First-principles data

formula	symmetry	method	remark	result
NiCoCaGe2	I-4m2, No. 119	r2SCAN	-	volume per atom 16 Å^3/atom
InLaSeTe	R3m, No. 160	BLYP	-	volume per atom 38 Å^3/atom
Ni3PdFeMn3	P4mm, No. 99	MACE-MPA-0 (machine-learned potential)	doubtful: it relaxed to a cell whose proportions differ from the given one's by over 8%	E_form -0.1 eV per atom
InSeBr	P3m1, No. 156	r2SCAN+D3(BJ)	-	total-energy difference E − E_P63mc -0.48 meV per atom
PrAgAl3	I4mm	PBEsol	-	degree of spin polarisation around E_F 81.89 %; maximum atom-resolved spin moment 2.092 μ_B
GaCuCl3Br	P1, No. 1	PBEsol	-	volumetric mass density 3.385 g/cc; a 5.525 Å; length of lattice vector b 5.611 Å; unit cell dimension c 6.343 Å; average of the 4 shortest interatomic distances from the Cu site 2.318 Å
RhFeCaP2	C2, No. 5	HSEsol	-	electronic density of states near the Fermi level (within about 0.4 eV) 0.212 states/eV per atom
Ni3PdSi2	P-6m2, No. 187	TM	doubtful: it includes the strain energy of another functional's geometry	E_form -0.5 eV per atom